DFT results

N5Sc6 (C2/m) by DFT (r2SCAN) → work of adhesion to Cu(111) by r2SCAN 1.51 J/m², energy of the interface with Cu(111) by r2SCAN 1.43 J/m², wetting ratio with Cu(111) by r2SCAN 0.48
double perovskite Ba2MoNiO6 (Fm-3m) by r2SCAN+U → shear modulus 77 GPa, Young's modulus 195 GPa
Pm-3m MgAu(110) on C2/m NbTe2(20-1) by r2SCAN+rVV10 → work of separation 0.836 J/m², shortest distance across 2.87 Å, contact potential -0.871 eV
La2O7Sn2 (P21/c) by DFT (r2SCAN) → density 5.46 g/cm³, energy above competing phases 223 meV/atom, cohesive energy 5.68 eV/atom
P6/mmm TaB2(10-12) on Pnnm NiSb2(010), fit 4 by r2SCAN+rVV10 → work of separation 2.22 J/m², shortest distance across 2.27 Å, contact potential -0.510 eV
tetragonal BaHfN2(001) with a hexagonal hafnium(0001) overlayer by r2SCAN+rVV10 with HSE06 band edges (remark: this method failed a lab check: a barrier's change between two metals on one substrate) → electron barrier 0.207 eV, hole barrier 1.93 eV
hexagonal tantalum disulfide (0001)/hexagonal molybdenum ditelluride (0001) interface by r2SCAN+rVV10 → shortest distance across 3.52 Å, interface dipole 1.31 eV
amorphous La0.9Hf0.1O1.55 on 4H-SiC by DFT (r2SCAN) (remark: a learned potential made the glass) → insulator density 6.41 g/cm³, insulator's optical permittivity 4.19
ordered ZnSe0.8S0.2 (R3m) by DFT (r2SCAN) → net magnetic moment 0.0 μB/atom
hexagonal Nb3Te4(11-20)/trigonal InSiTe3(0001) interface by r2SCAN+rVV10 (remark: this method failed a lab check: work of separation) → work of separation 0.232 J/m²
CaCu6Ge2 (P4/mmm) by DFT (r2SCAN) → formation energy -0.2 eV/atom
hexagonal hafnium(0001)/α-BiTaO4(010) interface, fit 2 by r2SCAN+rVV10 → shortest distance across 1.96 Å, interface dipole 1.83 eV
Cd3STe2 (P3m1) by derived from HSE06 and from an estimate of the branch point (r2SCAN) → shifted height of the branch point above the valence-band top 0.938 eV
triclinic HZO(110) [baddeleyite (110)]/tetragonal NaMgAs(101) interface by r2SCAN+rVV10 → work of separation 1.08 J/m², shortest distance across 1.93 Å, interface dipole 0.214 eV
orthorhombic Ba2ZnSb2(010)/hafnium oxide (001) (Pbca) interface, fit 2 by r2SCAN+rVV10 → work of separation 0.873 J/m², shortest distance across 2.59 Å, interface dipole -1.33 eV
indium phosphide/Hg0.5Cd0.5S0.8125Te0.1875 heterojunction on a (110) InP substrate by HSE06 with spin–orbit coupling → hole barrier from the first layer into the second 0.0489 eV, theoretical first layer's gap 1.38 eV, theoretical second layer's gap 0.822 eV
Au3W/zirconia by DFT (r2SCAN) (remark: a learned potential made the glass) → work function of the parted electrode 4.79 eV, unrelaxed work of separation 1.10 J/m²
orthorhombic indium(I) bromide (010)/zinc-blende zinc telluride (110) interface by r2SCAN+rVV10 → work of separation 0.273 J/m², shortest distance across 2.59 Å, interface dipole -0.681 eV
tetragonal tantalum phosphide (101)/tetragonal niobium phosphide (101) interface, fit 4 by r2SCAN+rVV10 → work of separation 4.22 J/m², shortest distance across 2.40 Å, contact potential 0.209 eV
tetragonal silver aluminum sulfide (103) with a cubic yttrium hexaboride (111) overlayer by r2SCAN+rVV10 with HSE06 band edges (remark: this method failed a lab check: a barrier's change between two metals on one substrate) → electron barrier 1.19 eV, hole barrier 2.01 eV
GaAs0.875Sb0.125/In0.25Ga0.75As heterojunction on a (001) GaAs substrate by HSE06 with spin–orbit coupling → electron barrier from the first layer into the second -0.209 eV, hole barrier from the first layer into the second 0.102 eV, theoretical first layer's gap 1.06 eV, theoretical second layer's gap 0.950 eV
rock-salt magnesium oxide (100) grown on cubic ScNiSb(110) by r2SCAN+rVV10 with HSE06 band edges → valence offset (film less substrate) -4.11 eV, conduction offset (film less substrate) 2.23 eV
Ag(111) on Al2O3(0001) (corundum structure) by r2SCAN+rVV10 → spacing 2.30 Å
tetragonal Ba2ZrO4(001) grown on cubic cadmium selenide (110) by r2SCAN+rVV10 with HSE06 band edges → valence offset (film less substrate) -0.668 eV, conduction offset (film less substrate) 2.55 eV
cubic titanium nitride (100)/orthorhombic ScAlN2(100) [wurtzite (11-20)] interface by r2SCAN+rVV10 → shortest distance across 2.03 Å, interface dipole -1.38 eV
bilayer Sb2Se2S by r2SCAN+rVV10 (remark: this method failed a lab check: work of separation) → work of separation 0.295 J/m²
P4/mbm Nb3Si2(110) on I4/m Ba2CaWO6(112) by r2SCAN+rVV10 with HSE06 band edges (remark: this method failed a lab check: a barrier's change between two metals on one substrate) → electron barrier 0.205 eV, hole barrier 4.04 eV
P42/mnm IrO2(100) on P2/c ZnWO4(010) by r2SCAN+rVV10 (remark: this method failed a lab check: work of separation) → work of separation 1.05 J/m²
tetragonal tin(110)/hexagonal Nb4AlC3(0001) interface by r2SCAN+rVV10 → work of separation 3.11 J/m², shortest distance across 2.87 Å, contact potential -0.0632 eV
I4/mcm CuAl2(110) on Pnma TiSi(001), fit 3 by r2SCAN+rVV10 → work of separation 2.28 J/m², shortest distance across 2.44 Å, contact potential 0.543 eV
fcc platinum(111)/cubic zirconium dodecaboride (110) interface by r2SCAN+rVV10 → work of separation 5.00 J/m², shortest distance across 2.01 Å, contact potential 1.09 eV
Pm-3m LaPb3(110) on I-42d CdGeAs2(110) by r2SCAN+rVV10 with HSE06 band edges (remark: this method failed a lab check: a barrier's change between two metals on one substrate) → electron barrier -0.0253 eV, hole barrier 0.479 eV